MACE-MPA-0 (machine-learned potential) gives InBiS4 in P2/c a minimum optical phonon frequency ω_min at the Γ point (imaginary modes negative) of -47.86 1/cm.

DFT (r2SCAN) predicts that Nb5In in P4/mmm (+2.4% biaxial strain in the (001) plane) (remark: without LO-TO splitting) has a highest-frequency Γ mode without LO–TO splitting of 223 1/cm.

DFT (LDA) gives AgIn5 in P-62m a calculated energy band gap of 0.00 eV.

MS-PBEl gives AgCo2Al3 in P4/mmm a calculated energy band gap of 0.00 eV.

PET-MAD-S 1.6 (machine-learned potential) gives Si3GeC6 in Cm (+1.5% biaxial strain in the (100) plane) a volume of 10.3 Å3/atom.

SG4 predicts that ordered Ga2.5Al0.5NP2 in P3m1 (biaxially strained by +1.6% in the (11-20) plane) has a minimum optical phonon frequency ω_min at the Γ point (imaginary modes negative) of 48.79 1/cm.

hybrid DFT (HSE06) predicts that Ca6Mg2O in Fm-3m has a calculated energy band gap of 0.00 eV.

optB88-vdW gives TaNb6Pd in Pm-3 a mean density of states in a window of roughly ±0.2 eV centred on E_F of 1.450 states/eV per atom.

rev-vdW-DF2 predicts that Mg5PdAl in P4/mmm has a mean density of states in a window of roughly ±0.2 eV centred on E_F of 0.316 states/eV per atom.

DFT-PBEsol predicts that MnCoPtNi in Pmmm (biaxially strained by +1.5% in the (001) plane) has a volume of 12.1 Å3/atom.

hybrid DFT (HSE06) predicts that Sr5CaGe2O2 in I4/mmm (remark: doubtful: the cell and its end members may not have kept one structure) has a mixing energy relative to Ca3GeO and Sr3GeO in the Pm-3m structure of 11.80 meV/atom.

PBEsol+U gives Cu2YBiO6 in R3 (remark: doubtful: the run may have ended in a false, metastable or unconverged electronic or spin state) a calculated energy band gap of 0.00 eV.